We ran r²SCAN+rVV10 on the monoclinic Nb₃Sn₈(0 0 1) surface (space group C2/c) and found that its workfunction is 4.24 eV. When cubic spinel zinc germanate (space group Fd3̄m) is calculated with r2SCAN, the ρ is 6.15 g/cc, the formation energy ΔEcp relative to the most competing phases is 44 meV/atom and the atomisation energy per atom is 4.31 eV atom⁻¹. In the lab, Zn2GeO4 (hexagonal, R-3) shows a density of 4.82 g/cm³. When orthorhombic sodium yttrium bromide (space group Fddd) (element: Na, temperature: 600, vacancies: 2) is calculated with PET-MAD, by classical dynamics, the log10 of the Na tracer diffusion coefficient (or its upper bound) at 600 K with 2% Na vacancies, from MD with a universal interatomic potential is -5.31 cm²/s, the log σ_ion (or upper bound) for Na from uMLIP MD at T = 600 K and 2% Na-site vacancy concentration is -0.57 S/cm and the activation energy for Na diffusion with 2% Na vacancies from MD with a universal potential is 0.36 eV. We ran HSE06+D3 on triclinic ZrS₂Br₂ (space group P1̄) and found that its calculated bandgap energy is 2.21 eV. We ran r2SCAN on triclinic Ti₅Ta₂C₂N₆ (space group P1̄) and found that its V/N is 10.4 A^3/atom. When tetragonal BPSe₄ (space group I4̄) is calculated with GW (G0W0 from r²SCAN), the calculated bandgap energy is 2.26 eV. We ran r²SCAN+rVV10 on the trigonal ZrCu₂P₂(0001) surface (space group P3̄m1) and found that its surface energy is 0.96 J m-2. We ran r²SCAN+rVV10 on tetragonal YSbSe (space group I4/mmm) and found that its V/N is 25.2 A^3/atom. We ran r2SCAN on orthorhombic Tl₂BeCl₄ (space group Pnma) and found that its net spin moment is 0.00 μB per atom. We ran our DFT code (PBEsol) on 33 nm Si with [P] = 4×10²⁰ cm⁻³ on a background of [B] = 1×10¹⁸ cm⁻³ (anneal: 1250 °C, 0.004 s) and found that its resistance per square is 145 Ω/sq and its surface concentration of electrically active dopant is 34.8 10¹⁹ cm⁻³. When silver subfluoride (Ag₂F) is calculated with r²SCAN+rVV10, the ρ is 8.96 g/cc, the atomisation energy per atom is 3.27 eV atom⁻¹ and the DOS(EF) is 0.11 per eV per atom. When it is measured, the density is 8.57 g/cm³. We ran our DFT code (PBEsol) on WS2: monolayer WS2 with 1 S and 3 H added, structure 59cb28 and found that its E − E_start is -2.33 eV. We ran r2SCAN on hexagonal LaCuPb (space group P6₃mc) and found that its formation energy from the elements is -0.54 eV atom⁻¹. We ran HSE06+D3 on 12R-lead iodide and found that its calculated bandgap energy is 2.82 eV. When PbI2 (hexagonal, P-3m1) is measured, the band gap is 2.32 eV (298 K). We ran VASP (PBEsol with hybrid band edges) on SnS:Na ([Na] = 10^19.5 cm⁻³, growth temperature 700 °C, anion share 1) and found that its log10 hole carrier concentration (cm-3) is 19.93, its EA − EV is 0.00140 eV, its log₁₀ of the charge carried by compensating defects in e per cm³ is 14.89 and its chemical-potential supersaturation is -0.393 eV. When Zn2HfTiN4 (space group Pmn21) is calculated with HSE06+D3, the formation energy from the elements is -1.04 eV atom⁻¹.